First-principles data

With HSE06 on r2SCAN geometries, we obtain for an In atom (bonded to 6 O; 3.72 Å from the defect) at an O vacancy holding two H (charge 0; as two H on metals; the missing O was bonded to 3 In and 1 Ga; nearest metals Ga at 1.9 Å, In at 2.2 Å, In at 2.3 Å, In at 2.5 Å and In at 3.4 Å) in amorphous In-Ga oxide (In:Ga = 2:1) (remark: such values missed their lab check, which had only other elements; a learned potential made the glass) a quadrupole coupling C_Q of ¹¹⁵In of 100 MHz.
With LAK on r2SCAN geometries, we obtain for an In atom (neighbours O at 2.12, 2.17, 2.20 and 2.33 Å; H at 1.73 Å; nearest metal Zn at 3.02 Å; 1.73 Å from the defect) at an O vacancy holding one H (charge -1; as H on metal; the missing O was bonded to 3 In; nearest metals In at 2.1 Å, In at 2.1 Å, In at 2.3 Å, In at 3.5 Å and Zn at 3.5 Å) in amorphous In-Zn oxide (In:Zn = 1:5) (remark: such values missed their lab check, which had only other elements; a learned potential made the glass; it may ionize in a larger cell; metals trap two of the electrons, and in HSE06 such forms are almost never as stable as charge +1) a quadrupole coupling C_Q of ¹¹⁵In of -332 MHz and a field-gradient asymmetry η of 0.85.
Calculations on an In atom (bonded to 6 O; 3.93 Å from the defect) at an O vacancy holding one H (charge +1; as H on metal; the missing O was bonded to 3 In and 1 Zn; nearest metals Zn at 2.0 Å, In at 2.2 Å, In at 2.2 Å, In at 2.7 Å and Zn at 3.3 Å) in a-InZnO (In:Zn = 1:1) with LAK on r2SCAN geometries (remark: such values missed their lab check, which had only other elements; a learned potential made the glass) yield a quadrupole coupling C_Q of ¹¹⁵In of -173 MHz.
With LAK on r2SCAN geometries, we obtain for an In atom (bonded to 5 O; to 6 O without the defect; 2.96 Å from the defect) at interstitial H (charge +1; as a hydroxyl; nearest metals Zn at 2.3 Å, Zn at 2.6 Å, Zn at 2.7 Å, In at 2.8 Å and In at 2.8 Å) in a-In–Ga–Zn–O with cation ratio In:Ga:Zn = 4:2:3 (remark: such values missed their lab check, which had only other elements; a learned potential made the glass) a quadrupole coupling C_Q of ¹¹⁵In of 275 MHz.
Calculations on an In atom (bonded to 6 O; 3.95 Å from the defect) at interstitial H (charge -1; as H on metal; nearest metals Zn at 1.7 Å, In at 2.1 Å, Ga at 2.2 Å, In at 3.2 Å and In at 3.7 Å) in amorphous In-Ga-Zn oxide (In:Ga:Zn = 4:1:1) with LAK on r2SCAN geometries (remark: such values missed their lab check, which had only other elements; a learned potential made the glass; usually not the lowest form at this charge; includes a lasting rearrangement of the glass) yield a quadrupole coupling C_Q of ¹¹⁵In of -132 MHz.
Calculations on an In atom (bonded to 6 O; 3.66 Å from the defect) at an O vacancy (charge 0; the missing O was bonded to 2 Ga and 1 Zn; nearest metals Ga at 2.3 Å, Zn at 2.7 Å, Ga at 3.1 Å, Ga at 3.2 Å and Zn at 3.5 Å) in a-InGaZnO4 with r²SCAN (remark: such values missed their lab check, which had only other elements; a learned potential made the glass; includes a lasting rearrangement of the glass) yield a quadrupole coupling C_Q of ¹¹⁵In of 170 MHz and a field-gradient asymmetry η of 0.32.
Calculations on an In atom (bonded to 5 O at 2.04 to 2.27 Å) in a-InZnO (In:Zn = 5:1) (defect-free, melt-quenched sample 1) with r²SCAN (remark: such values missed their lab check, which had only other elements; a learned potential made the glass) yield a quadrupole coupling C_Q of ¹¹⁵In of 276 MHz and a field-gradient asymmetry η of 0.36.
Calculations on an In atom (with a share of the trapped electrons; neighbours O at 2.03, 2.15, 2.16 and 2.29 Å; nearest metal In at 3.01 Å; 1.93 Å from the defect) at an O vacancy (charge 0; the missing O was bonded to 4 In; nearest metals In at 1.9 Å, In at 2.1 Å, In at 2.3 Å, In at 2.3 Å and In at 3.4 Å) in a-In–Ga–Zn–O with cation ratio In:Ga:Zn = 10:1:1 with LAK on r2SCAN geometries (remark: such values missed their lab check, which had only other elements; a learned potential made the glass) yield a quadrupole coupling C_Q of ¹¹⁵In of -173 MHz and a field-gradient asymmetry η of 0.54.
With LAK on r2SCAN geometries, we obtain for an In atom (bonded to 5 O; to 6 O without the defect; 3.59 Å from the defect) at an O vacancy (charge +2; the missing O was bonded to 3 In and 1 Zn; nearest metals Zn at 1.9 Å, In at 2.3 Å, In at 2.4 Å, In at 2.6 Å and In at 3.4 Å) in a-In–Ga–Zn–O with cation ratio In:Ga:Zn = 3:1:2 (remark: such values missed their lab check, which had only other elements; a learned potential made the glass; includes a lasting rearrangement of the glass) a quadrupole coupling C_Q of ¹¹⁵In of -190 MHz.
With LAK on r2SCAN geometries, we obtain for an In atom (bonded to 4 O; 3.44 Å from the defect) at an O vacancy holding one H (charge +1; as H on metal; the missing O was bonded to 3 In and 1 Ga; nearest metals Ga at 1.8 Å, In at 2.3 Å, In at 2.4 Å, In at 2.8 Å and In at 3.7 Å) in a-InGaO (In:Ga = 3:1) (remark: such values missed their lab check, which had only other elements; a learned potential made the glass) a quadrupole coupling C_Q of ¹¹⁵In of -270 MHz.
With HSE06 on r2SCAN geometries, we obtain for an In atom (with a share of the trapped electrons; neighbours O at 2.10, 2.20, 2.30 and 2.42 Å; nearest metal Zn at 2.58 Å; 3.84 Å from the defect) at interstitial H (charge -1; as a hydroxyl; nearest metals Zn at 2.4 Å, Zn at 2.5 Å, Ga at 2.5 Å, Ga at 2.8 Å and In at 3.2 Å) in a-In–Ga–Zn–O with cation ratio In:Ga:Zn = 1:1:4 (remark: such values missed their lab check, which had only other elements; a learned potential made the glass; it may ionize in a larger cell; metals trap two of the electrons, and in HSE06 such forms are almost never as stable as charge +1; includes a lasting rearrangement of the glass) a quadrupole coupling C_Q of ¹¹⁵In of -299 MHz and a field-gradient asymmetry η of 0.30.
With HSE06 on r2SCAN geometries, we obtain for an In atom (bonded to 6 O; 3.75 Å from the defect) at an O vacancy (charge 0; the missing O was bonded to 1 In and 3 Zn; nearest metals In at 1.6 Å, Zn at 1.8 Å, Zn at 2.3 Å, Zn at 2.4 Å and Ga at 3.6 Å) in a-In–Ga–Zn–O with cation ratio In:Ga:Zn = 1:1:2 (remark: such values missed their lab check, which had only other elements; a learned potential made the glass; the sign means little, as η is near 1) a quadrupole coupling C_Q of ¹¹⁵In of -316 MHz.
Calculations on an In atom (bonded to 6 O; to 5 O without the defect; 2.23 Å from the defect) at an O vacancy (charge +2; the missing O was bonded to 2 In and 2 Zn; nearest metals Zn at 1.9 Å, In at 2.2 Å, In at 2.3 Å, Zn at 2.6 Å and Ga at 3.2 Å) in a-In–Ga–Zn–O with cation ratio In:Ga:Zn = 5:1:6 with HSE06 on r2SCAN geometries (remark: such values missed their lab check, which had only other elements; a learned potential made the glass) yield a quadrupole coupling C_Q of ¹¹⁵In of 333 MHz.
With HSE06 on r2SCAN geometries, we obtain for an In atom (bonded to 4 O at 2.07 to 2.09 Å) in amorphous In-Zn oxide (In:Zn = 1:3) (defect-free, quenched sample 1) (remark: such values missed their lab check, which had only other elements; a learned potential made the glass; the sign means little, as η is near 1) a quadrupole coupling C_Q of ¹¹⁵In of 149 MHz.
With HSE06 on r2SCAN geometries, we obtain for an In atom (bonded to 5 O; 3.40 Å from the defect) at an O vacancy (charge 0; the missing O was bonded to 3 In; nearest metals In at 1.8 Å, In at 1.8 Å, In at 2.5 Å, In at 3.4 Å and In at 3.7 Å) in a-In2O3 (remark: such values missed their lab check, which had only other elements; a learned potential made the glass) a quadrupole coupling C_Q of ¹¹⁵In of -276 MHz.
With HSE06 on r2SCAN geometries, we obtain for an In atom (bonded to 6 O; 3.91 Å from the defect) at an O vacancy holding one H (charge +1; as H on metal; the missing O was bonded to 1 In and 3 Ga; nearest metals Ga at 1.8 Å, In at 2.0 Å, Ga at 2.5 Å, Ga at 2.7 Å and Ga at 3.0 Å) in a-InGaO (In:Ga = 1:1) (remark: such values missed their lab check, which had only other elements; a learned potential made the glass) a quadrupole coupling C_Q of ¹¹⁵In of 224 MHz.
Calculations on an In atom (bonded to 6 O; 3.95 Å from the defect) at interstitial H (charge +1; as a hydroxyl; nearest metals Ga at 2.4 Å, Ga at 2.5 Å, In at 2.7 Å, Ga at 2.8 Å and Ga at 3.0 Å) in a-InGaO (In:Ga = 1:5) with LAK on r2SCAN geometries (remark: such values missed their lab check, which had only other elements; a learned potential made the glass; the sign means little, as η is near 1) yield a quadrupole coupling C_Q of ¹¹⁵In of 165 MHz.
With LAK on r2SCAN geometries, we obtain for an In atom (bonded to 6 O; 2.58 Å from the defect) at an O vacancy (charge +2; the missing O was bonded to 1 In, 1 Ga and 2 Zn; nearest metals Zn at 2.0 Å, Zn at 2.3 Å, In at 2.6 Å, Ga at 2.9 Å and Ga at 3.2 Å) in a-In–Ga–Zn–O with cation ratio In:Ga:Zn = 5:1:3 (remark: such values missed their lab check, which had only other elements; a learned potential made the glass; includes a lasting rearrangement of the glass) a quadrupole coupling C_Q of ¹¹⁵In of 204 MHz.
Calculations on an In atom (bonded to 5 O; 2.65 Å from the defect) at interstitial H (charge +1; as a hydroxyl; nearest metals Ga at 2.4 Å, In at 2.7 Å, In at 2.8 Å, Ga at 2.9 Å and Zn at 3.0 Å) in a-In–Ga–Zn–O with cation ratio In:Ga:Zn = 2:1:1 with HSE06 on r2SCAN geometries (remark: such values missed their lab check, which had only other elements; a learned potential made the glass) yield a quadrupole coupling C_Q of ¹¹⁵In of 247 MHz.
Calculations on an In atom (bonded to 6 O at 2.05 to 2.41 Å) in amorphous In-Ga-Zn oxide (In:Ga:Zn = 2:2:1) (defect-free, quenched sample 8) with LAK on r2SCAN geometries (remark: such values missed their lab check, which had only other elements; a learned potential made the glass) yield a quadrupole coupling C_Q of ¹¹⁵In of -250 MHz.